N-decorated O vacancy near the interface of amorphous La2O3 on amorphous HfO2, 0.5 Å into the amorphous HfO2 from interface 1 by DFT-HSE06 (remark: one site in one model) → total spin magnetization in charge state +3 0.00 μB, d(N–O), shortest bond of the N atom, q = +3 1.394 Å, net atomic charge on the N atom from IAO population analysis, charge state +3 -0.13 e
gaseous SnH2(OH), name: dihydrido(hydroxo)tin by G0W0@ωB97X-D3(BJ)//ωB97X-D3(BJ) (remark: not checked against measurements) → E_B of occupied level 7 (numbered from the HOMO, degenerate levels grouped) 14.9 eV, E_B of occupied level 8 (numbered from the HOMO, degenerate levels grouped) 15.3 eV, E_B of occupied level 9 (numbered from the HOMO, degenerate levels grouped) 17.1 eV, E_B of occupied level 10 (numbered from the HOMO, degenerate levels grouped) 17.5 eV, E_B of occupied level 11 (numbered from the HOMO, degenerate levels grouped) 30.0 eV
the gas-phase ligand exchange Ni(CH2CHCH2)Cp + SiF4 → NiCpF + SiF3CH2CHCH2 by transition-state theory with Eckart tunneling on r2SCAN-D4//ωB97X-D3(BJ) (remark: not checked against measurements; needs a change of spin, so may be far slower; another path, which needs no crossing of spins, may set the rate) → decadic logarithm of the infinite-pressure rate coefficient in cm³ s⁻¹ molecule⁻¹ for the triplet route at 100 °C -31.2, decadic logarithm of the infinite-pressure rate coefficient in cm³ s⁻¹ molecule⁻¹ for the triplet route at 200 °C -27.5, decadic logarithm of the infinite-pressure rate coefficient in cm³ s⁻¹ molecule⁻¹ for the triplet route at 300 °C -25.1, decadic logarithm of the infinite-pressure rate coefficient in cm³ s⁻¹ molecule⁻¹ for the triplet route at 400 °C -23.3
GaMe3 adsorbed on bare 4H-SiC(11-20), coverage 0.93 per nm², intact by r2SCAN+rVV10 (remark: partly dissociated, with a bond stretched by over 18%; at best metastable, as a reacted form is lower in r2SCAN+rVV10) → shortest adsorbate–surface C–Si distance 1.90 Å, shortest adsorbate–surface Ga–C distance 1.92 Å, largest change in gallium-carbon bond length on adsorption 0.505 Å, largest change in carbon-hydrogen bond length on adsorption 0.016 Å